Simulation summary

HSE gives MgSc2Ir [Fm-3m] a density of states within about 0.2 eV of the Fermi level of 0.662 states/eV per atom and a mean Fermi velocity of 3.597 10⁵ m/s.

r2SCAN+SOC gives a neutral Pt vacancy in BaPt4In [F-43m] (24-atom cell) a density of states within about 0.4 eV of the Fermi level of 0.446 states/eV per atom.

r²SCAN predicts that a neutral I vacancy (2-fold site) in RbYIn2I6 [R3] (30-atom cell) has a net spin moment of the cell of 1 μB and a largest spin moment on one atom of 0.130 μB.

r²SCAN gives a neutral Mo interstitial (Mo(i)) in Fr2MoOCl5 [I4mm] (36-atom supercell, referenced to the pure elements) a formation energy of 3.00 eV.

N12 predicts that Al substituting for Pt (Al(Pt)) in a sheet of HfSnPtS6 (1 out of 4) has a work function of 6.53 eV.

HSE gives an ultrathin sheet of VPt3S4Se4 (remark: doubtful) an ionization energy of 6.14 eV.

PET-OMat-S+D3(BJ) (machine-learned potential) predicts that Cl substituting for S (Cl(S)) (next to 2 Hg and 2 Zn) in MgHg3Zn2S6 [Cm] (1 out of 18) has a substitution energy of -0.47 eV.

HSE gives Sr2PtNiO6 [R-3] a calculated smallest direct gap of 0.896 eV.